Ga<sub>7</sub>NiSb<sub>8</sub> in P-4m2, large pair separation
functional: PBEsol
remark: doubtful
pair binding energy (negative = bound): -0.103 eV